According to r²SCAN + transition-state theory with a kT/h prefactor, a Si dangling bond (backed by two Si and one Ge) near the interface of SiO2 on Si0.5Ge0.5(001) strained to Si (0.8 Å into the Si0.5Ge0.5 from interface 2, total charge 0, reaction: Si-H + HF → Si-F + H2) (remark: one path at one site in one model; not checked against measurements) has a log10 of the backward rate constant in s⁻¹, including ZPE correction, at 125 °C of -8.8 and a log10 of the backward rate constant in s⁻¹, including ZPE correction, at 400 °C of 0.3. At the PBE0-D3(BJ)//ωB97X-D3(BJ) level, the gas-phase Hf(CH₃O)₂(CH₃)₂ + Al(CH₃)₃ ligand-exchange product complex before dissociation into Hf(CH₃O)(CH₃)₃ and Al(CH₃O)(CH₃)₂ (calculated as a singlet) (remark: not checked against measurements) shows a ΔH_298 with respect to the isolated reactants of -127.9 kJ mol⁻¹. According to DD-RSH-CAM, strontium incorporated on the scandium sublattice in C-type scandia (Wyckoff 8a site, 6-fold coordinated by O, mean neighbour distance 2.12 Å) (remark: the host's gap may be too wide; this method missed its lab check) has a charge-state transition level (+1/−1) referenced to the VBM of 1.82 eV and a charge-state transition level (+1/−1) under the CBM of 5.46 eV. According to PBEsol ΔSCF on r²SCAN+rVV10 geometries, a Cl atom (in Cl3Zr; bonded to Zr, and to Ti of the surface; one of 3 alike) of the adsorbed product of the step ZrCl4 → ZrCl3* + Cl* on clean TiN(100) (adsorbed at a surface density of 0.86 × 10¹⁴ per cm²) (remark: its lab check passed, but had no case like this; the product may have lower forms) has an E_B(Cl 2p3/2) (E_F = 0, calibrated to one experimental line) of 199.52 eV.